[DFT-HSE06] Ag1 B1 Hg2 Se4 (I-4), Ga_Hg center (site 1 of 2), 1-in-8 replacement: calculated maximum bandgap in the neighbourhood of the Fermi energy = 0.539 eV, calculated energy gap between occupied and unoccupied states = 0.000 eV
[DFT-HSE06] Br4 K1 Na1 Tl2 (P2/m), In_Tl center (site 1 of 2), 1-in-8 replacement: calculated maximum bandgap in the neighbourhood of the Fermi energy = 3.744 eV, calculated energy gap between occupied and unoccupied states = 3.744 eV
[DFT-HSE06] Ba2NH (P-3m1), As substituting for N, 1 in 9: calculated maximum bandgap in the neighbourhood of the Fermi energy = 2.395 eV, calculated energy gap between occupied and unoccupied states = 2.395 eV
[DFT-HSE06] MgZrNb2O8 (P2): calculated maximum bandgap in the neighbourhood of the Fermi energy = 4.972 eV, calculated energy gap between occupied and unoccupied states = 4.972 eV